Calculated properties

| Formula | Space group | Case | Method | Result |
|---|---|---|---|---|
| sinoite (disilicon dinitride oxide) | - | under +2.4% shear between [100] and [010] | LAK | conduction-band effective mass 0.48 mₑ |
| ordered PbS0.5Te0.5 | Cmmm | - | HSE06 | E_form -0.48 eV atom⁻¹ |